| Formula | Space group | System | Functional | Remark | Initial-state contribution to the Ga 2p XPS binding-energy shift from the pristine crystal, averaged over 3 atoms 2.1 Å from the defect centre [eV] | Ga 2p XPS binding energy shift from the pristine host (initial-state approximation, one atom 3.2 Å away from the defect center) [eV] | Initial-state contribution to the Ga 2p XPS binding-energy shift from the pristine crystal, averaged over 3 atoms 3.7 Å from the defect centre [eV] | Initial-state contribution to the Ga 2p XPS binding-energy shift from the pristine crystal, averaged over 5 atoms 5.4 Å from the defect centre [eV] | Initial-state contribution to the Ga 2p XPS binding-energy shift from the pristine crystal, averaged over 3 atoms 5.5 Å from the defect centre [eV] |
|---|---|---|---|---|---|---|---|---|---|
| zinc-blende gallium monoarsenide | #216 | C–Li defect pair (C_As–Li_i), charge 0 | r2SCAN meta-GGA | such values missed their lab check, which had only other elements; one k-point can split like atoms by about 0.3 eV | 0.07 | 0.09 | 0.06 | -0.11 | 0.15 |